First-principles data

| crystal | space group | functional | energy difference ΔE with respect to the wurtzite phase [meV per atom] |
|---|---|---|---|
| aluminium nitride | F4̄3m | PET-OMat-S+D3(BJ) (machine-learned potential) | 21.76 |
| zinc-blende CdS | F-43m | DFT-PBE | 1.27 |